Simulation summary

HSE06 predicts that a defect pair of a N dopant on an O site and a Nb dopant on a Zr site (N_O–Nb_Zr) in monoclinic zirconia in P21/c, No. 14 (charge +1, spin 1/2, on the O site with 3 Zr at a mean 2.09 Å, about C1 symmetry, nucleus: Nb with 6 O at 1.91 to 2.23 Å and 1 N at 2.02 Å, part of the defect, 2.02 Å from the atom with the most spin) (remark: transition-metal guests' couplings missed their lab check; this charge is never the stable one) has a ⁹³Nb isotropic hyperfine coupling constant of -46.1 MHz and an anisotropic hyperfine constant b of ⁹³Nb (A∥ = a + 2b) of -2.92 MHz.

r²SCAN on HSE06 geometries gives a defect pair of a Nb dopant on a Hf site and interstitial F (Nb_Hf–F_i) in baddeleyite-type hafnium oxide (charge -2, spin 1, about C1 symmetry, nucleus: Nb with 7 O at 2.07 to 2.33 Å, part of the defect and with the most spin) (remark: transition-metal guests' couplings missed their lab check; much of the isotropic part may be the PAW potential's error; the PAW potential put a test molecule's isotropic part far off; the orbital term is left out, and may be large; in a test radical the isotropic part was over 25% off the all-electron value) a ⁹³Nb isotropic hyperfine coupling constant of -228 MHz.

PBEsol on HSE06 geometries predicts that Nb on Mg's site in MgO in Fm-3m (charge 0, spin 3/2, about Oh symmetry, nucleus: Nb with 6 O at 2.21 Å, part of the defect and with the most spin) (remark: transition-metal guests' couplings missed their lab check; much of the isotropic part may be the PAW potential's error; the PAW potential put a test molecule's isotropic part far off; the orbital term is left out, and may be large) has a ⁹³Nb isotropic hyperfine coupling constant of -144 MHz.